Simulation summary

## DyFe4Si2 [Pnnm]
r2SCAN meta-GGA results
remark: 4f moments left out
highest magnetic moment on any atom: 2.57 μ_B
μ0M: 1.08 T
absolute value of the spin polarization at EF: 26 %
energy by which FM order is favored over the best competing order: 6 meV per magnetic atom

## PaBC [Cmcm]
r2SCAN meta-GGA results
G: 145 GPa
Young modulus: 357 GPa

## Ba6Hf3TaMoReO18 [Pm]
r2SCAN meta-GGA results
energy lowering from the most stable collinear to a spiral spin structure: 7.6 meV per magnetic atom
turn angle per unit length of the magnetic spiral: 193 ° per nm
spin-spiral wavelength λ: 19 Å
angle away from parallel or antiparallel alignment for the spiral's nearest rotating spins: 68 °

## Ti4NiBe3 [Im-3m]
r2SCAN meta-GGA results
magnetic moment per atom: 0.27 μ_B/atom

## Fe9Si [R-3m], (11-20) surface
r2SCAN meta-GGA results
surface energy σ: 2.43 J m-2

## K2Be2Ta2SiO10 [Cm]
a learned potential, on a structure that the potential relaxed and DFT didn't results
mean atomic volume of the structure optimised with a machine-learned potential and not with DFT: 11.00 Å3/atom
MLFF formation energy E_form of the MLFF-optimised structure without DFT re-optimisation: -2.959 eV atom⁻¹
MLP-predicted formation energy with respect to competing phases for a structure relaxed by the MLP only, without DFT: 89 meV per atom

## GeTaWS7 [Pmc21]
r2SCAN+rVV10 results
magnetic moment per atom: 0.01 μ_B/atom

## C5H4O3N2S2 [P-1]
HSE06 hybrid DFT results
calculated band-gap energy: 3.04 eV

## Cu3AlAs2 [Aem2]
r2SCAN+rVV10 results
magnetic moment per atom: 0.00 μ_B/atom

## BaMn3Se4 [Cm]
r2SCAN meta-GGA results
highest magnetic moment on any atom: 4.27 μ_B
μ0M: 0.00 T
energy by which FM order is favored over the best competing order: -128 meV per magnetic atom

## FeNiIr2 [I-4m2]
r2SCAN meta-GGA results
highest magnetic moment on any atom: 3.15 μ_B
μ0M: 0.90 T
absolute value of the spin polarization at EF: 5 %
energy by which FM order is favored over the best competing order: 5 meV per magnetic atom

## Lu4O5 [I212121]
r2SCAN+rVV10 results
magnetic moment per atom: 0.00 μ_B/atom